Compound	Case	Functional	Remark	Core-level Al 2p3/2 binding energy (from the vacuum level of the adsorbate-free surface, calibrated to one measured line) [eV]
amorphous Al2O3 with 7.2 OH groups/nm²	surface Al atom (bonded to 5 O, and to O of the adsorbate; 1.9 Å below the adsorbate-free surface's top heavy atom) beside intact adsorbed acetylacetone (enol), coverage 0.90 per nm²	HSE06 ΔSCF on r²SCAN+rVV10 geometries	one small patch, and a learned potential made the glass; the surface is metastable, as it has a lower form; its calibration, in a metal, may not carry over	79.93